r2SCAN meta-GGA gives gamma-CuTi-type AgTi an electrical resistivity at 300 K of 10.9 μΩ·cm.

r2SCAN meta-GGA gives RhCu3 [I4/mmm, tetragonal] an electrical resistivity at 300 K of 26.7 μΩ·cm.

DFT (PBEsol) predicts that YCo3B2 [P6/mmm, hexagonal] has an electrical resistivity at 300 K of 14.3 μΩ·cm.

DFT (PBEsol) predicts that TaHf2MoCo2 [Fmm2, orthorhombic] has an electrical resistivity at 300 K of 88.8 μΩ·cm.